| compound | case | theory | remark | result |
|---|---|---|---|---|
| 2×1-reconstructed Si(100) with both atoms of each dimer terminated by one H apiece | reaction Si-H* + SiH2I2 → Si-SiH2I* + HI, 1.18 nm² cell | rev-vdW-DF2//r2SCAN+rVV10 | not checked against measurements; other bonds change too | reaction energy (from the separated reactants to the adsorbed products) 0.14 eV; reaction energy (from the separated reactants to the separated products) 0.36 eV; desorption energy of the gaseous product 0.22 eV |
| CO$_2$* on F-precovered Ir(111), 13.6 F nm⁻² | 1.03 nm² cell | RPBE//rev-vdW-DF2 | the same calculation in rev-vdW-DF2 missed its lab check on clean surfaces | adsorption energy (negative if bound) 0.08 eV |